Simulation summary

crystal  symmetry  case  functional  remark  result
trigonal MgCdZn4S6  P3m1, No. 156  point defect v_S⁰ (site 4 of 6), relative to the pure elements, supercell of 36 atoms  GGA-PBEsol  -  defect formation enthalpy ΔHf 3.87 eV
orthorhombic lithium stannate(100) surface  Cmc2_1, No. 36  5.0 Å thick film  GGA-PBEsol  -  calculated energy gap 2.51 eV
orthorhombic Ga3AlN2P2  Amm2, No. 38  point defect P_Al⁰, relative to the pure elements, supercell of 32 atoms  r²SCAN  -  defect formation enthalpy ΔHf 2.84 eV
monoclinic RbGeF2Cl(010) surface  P2_1/m, No. 11  18.0 Å thick film  GGA-PBEsol  -  E_surf 0.15 J m-2
tetragonal Y4SiSb2  I-42d, No. 122  point defect Pb_Sb, site fraction 1/8  HSE  -  mean density of states in a window of roughly ±0.4 eV centred on EF 0.681 states/eV per atom
monoclinic Ga3Al5PAs7  Pm, No. 6  point defect v_As⁰ (site 7 of 7), relative to the pure elements, supercell of 32 atoms  vdW-DF-cx  doubtful: it includes the strain energy of another functional's geometry  defect formation enthalpy ΔHf 3.33 eV
Bi3Te4  R-3m  sheet, 1 layer  r2SCAN+D4+SOC  -  mean density of states in a window of roughly ±0.2 eV centred on EF 0.419 states/eV per atom
Hf2ZrS3Se3  P31m  neutral Se vacancy, 27-atom cell  r2SCAN+D3(BJ)-ATM  -  calculated largest energy gap near the Fermi level 1.310 eV; calculated HOMO-LUMO gap 0.000 eV
orthorhombic CsNa2F3(010) surface  Immm, No. 71  11.4 Å thick film  r2SCAN+SOC  -  ionization energy 6.34 eV
orthorhombic potassium metatitanate  Cmcm, No. 63  point defect Cs_K, site fraction 1/12  N12-SX  -  calculated largest energy gap near the Fermi level 5.312 eV; calculated HOMO-LUMO gap 5.312 eV
trigonal Pb2Sn4S3Se3  P-3m1, No. 164  -  GGA-PBEsol  -  elastic tensor component C44 50.61 GPa; νH 0.266; longitudinal sound speed in the polycrystalline material 3.896 km/s; polycrystalline shear wave velocity 2.198 km/s; elastic-constant Debye temperature TD 247.1 K
La3Sb  Pm-3m  neutral N interstitial, 32-atom cell, Sb-rich  N12  doubtful: it includes the strain energy of another functional's geometry  defect formation enthalpy ΔHf -2.08 eV
tetragonal SrHg2In2(100) surface  I4/mmm, No. 139  9.1 Å thick film  r²SCAN  doubtful  mean density of states in a window of roughly ±0.2 eV centred on EF 0.507 states/eV per atom
La3Sb2S  P-3m1  (10-10) surface, 3.8 Å film  GGA-PBEsol  -  work function Φ 2.45 eV
tetragonal La2ScZn(110) surface  P4mm, No. 99  5.0 Å thick film  r²SCAN  -  calculated energy gap 0.00 eV
Y3AgZn2  P4/mmm  (101) surface, 10.1 Å film  DFT-LDA  doubtful: it includes the strain energy of another functional's geometry  E_surf 1.54 J m-2
trigonal InGa4Al3N8  P3m1, No. 156  point defect v_N⁰ (site 7 of 8), 48-atom supercell  HSE  -  calculated largest energy gap near the Fermi level 2.985 eV; calculated HOMO-LUMO gap 0.000 eV
hexagonal Ti4AlSiN2  P-6m2, No. 187  point defect v_Al⁰, 32-atom supercell  GGA-PBEsol  -  mean density of states in a window of roughly ±0.4 eV centred on EF 0.552 states/eV per atom
rhombohedral BaSrCl4(11-20) surface  R-3m, No. 166  5.0 Å thick film  rMS-RPBEl  -  calculated min. direct gap 5.525 eV
monoclinic CdHgZn8S2Te8  Cm, No. 8  -  r²SCAN  -  mean Hg–neighbor distance (4 nearest neighbors) 2.779 angstrom; mean Cd–neighbor distance (4 nearest neighbors) 2.768 angstrom
orthorhombic Mg8Pt2Bi3(100) surface  Cmmm, No. 65  13.4 Å thick film  r²SCAN  -  mean density of states in a window of roughly ±0.2 eV centred on EF 0.293 states/eV per atom
orthorhombic In4NAs3  Amm2, No. 38  -  r²SCAN  -  lattice constant a 4.109 angstrom; unit-cell parameter b 8.280 angstrom; unit-cell edge length c 11.68 angstrom
monoclinic Al8PAs3Sb4  Pm, No. 6  point defect In_Al (site 7 of 8), site fraction 1/16  HSE  -  ΔE_sub 0.49 eV
Ge2Bi2S2Te3  Cm  -  HSE  -  calculated energy gap 0.79 eV
double perovskite Ca2CoTeO6(010) surface  -  8.4 Å thick film  GGA-PBEsol  -  ionization energy 5.01 eV
Au13Cu3  Amm2  neutral Au vacancy (site 6 of 7), 32-atom cell, Cu-rich  HSE  doubtful: it includes the strain energy of another functional's geometry  defect formation enthalpy ΔHf 0.62 eV
monoclinic Li2CoCrO4  P2/m, No. 10  -  HSE  -  calculated largest energy gap near the Fermi level 3.521 eV; calculated HOMO-LUMO gap 3.521 eV; maximum local spin moment 2.817 Bohr magnetons
hexagonal CoAl6Ge2  P-62m, No. 189  -  PBEsol+DMFT  -  highest long-lived on-site d-electron moment in the paramagnetic (PM) phase 0.030 Bohr magnetons; maximum equal-time d-shell moment 1.302 Bohr magnetons; quasiparticle mass enhancement 1.039
monoclinic Fe3Pt2Ni  C2/m, No. 12  -  GGA-PBEsol  -  minimum optical phonon frequency ω_min at the Γ point (imaginary modes negative) 75.90 cm-1
tetragonal Ti3Ru4Al(100) surface  I4/mmm, No. 139  6.4 Å thick film  HSE  -  calculated energy gap 0.00 eV
tetragonal Ti2NbSb(110) surface  P4/mmm, No. 123  7.3 Å thick film  GGA-PBEsol  -  work function Φ 4.26 eV
Ti4InGa  C2/m  -  mTASK  -  mean density of states in a window of roughly ±0.2 eV centred on EF 0.555 states/eV per atom